Simulation summary

| Crystal | Space group | System | Method | Theoretical lowest direct bandgap [eV] | expt. |
|---|---|---|---|---|---|
| RbNaS (rubidium sodium sulfide) | P4/nmm | (100) slab, 11.6 Å thick | HSE06 | 2.792 | - |
| CdS | R3m | (11-20) surface, 10.3 Å film | HSE12s | 2.744 | bulk CdS (wurtzite, P63mc): band gap 2.42 eV (at Γ) |